DFT results

Compound, Space group, Functional, Electronic DOS in a window of about ±0.2 eV centered on the Fermi energy [states/eV per atom]
ReTe2, "P6_3/mmc, no. 194", DFT-r2SCAN, 0.703